DFT results

AlN(0001) with 0.75 F per top-layer Al atom, surface Al atom (bonded to F and 3 N; 1.7 Å below the adsorbate-free surface's top heavy atom) beside intact adsorbed GaMe3, coverage 1.00 per nm² by r2SCAN ΔSCF on r2SCAN+rVV10 geometries (remark: its lab check passed, but had no case like this; the slab has an unscreened polarization field; at best metastable, as a reacted form is lower; a bond of the surface opens) -> relaxation contribution to the Al 2p3/2 chemical shift with respect to the substrate peak 0.40 eV